Calculated properties

1. CrF6Mo [#148], neutral Mo_Cr center, 32 atoms/cell: r²SCAN net μ_spin per cell 24 μ_B, largest atomic spin magnetic moment 2.631 μ_B
2. CuZnGaSe3 [Cm], Cd substituting for Zn, 1 in 6: r²SCAN energy of substitution 0.30 eV
3. As2BaCu4 [#166]: r²SCAN average DOS within approximately ±0.2 eV of the Fermi level 0.228 states/eV per atom
4. K2SrCr2O8 [R-3m], neutral O vacancy (2-fold site), 52-atom cell: r²SCAN net μ_spin per cell 2 μ_B
5. O4TaTi [#13]: r²SCAN formation enthalpy -3.14 eV/atom
6. Cl6In2NaSc [#146], Hg_In center (site 2 of 2), site fraction 1/8: r²SCAN net μ_spin per cell 1 μ_B, largest atomic spin magnetic moment 0.471 μ_B
7. FeAl3Si2 [Pbcn], Zn substituting for Si, 1 in 8: DFT-LDA (remark: doubtful: the average over energy may be far from the value at the Fermi level itself, and can even change the other way) average DOS within approximately ±0.4 eV of the Fermi level 0.295 states/eV per atom
8. Cd2PoSe [#122]: HSE volume per atom 33.4 Å^3/atom